Q: What does RPBE give for C on N's site next to Mg on B's site in h-BN (space group P63/mmc) (at the measured lattice, charge 0, C1 symmetry)?
A: The interatomic distance d_C–B from the defect C, averaged over 2 adjacent B atoms is 1.475 angstrom.